{"formula": "a-Ga-Zn-O (cation ratio Ga:Zn = 1:1)", "case": "H atom (of a hydroxyl; nearest O at 0.983 and 1.71 Å; its O has Ga at 1.93 Å (which has 5 O), Zn at 2.02 Å (5 O), Zn at 2.14 Å (4 O)) at interstitial H (charge +1; as a hydroxyl; nearest metals Zn at 2.3 Å, Ga at 2.6 Å, Ga at 2.6 Å, Zn at 2.6 Å and Zn at 2.7 Å)", "xc": "HSE06 on r²SCAN geometries", "remark": "such values missed their lab check, which had only other elements; a learned potential made the glass", "quadrupole coupling C_Q of ²H [MHz]": 0.228, "field-gradient asymmetry η": 0.06}